First-principles data

crystal & symmetry & functional & vertex-corrected QSGW band gap [eV] & vertex-corrected QSGW direct band gap [eV] \\
\hline
Tl$_4$BSe$_3$Br & R3m & QSGW with the vertex & 2.43 & 2.81 \\
YTeI & Pmmn & QSGW with the vertex & 2.62 & 2.69 \\
BaSrNH & R3m & QSGW with the vertex & 3.36 & 3.40 \\
NaBeBN2 & Fmmm & QSGW with the vertex & 5.76 & 6.08 \\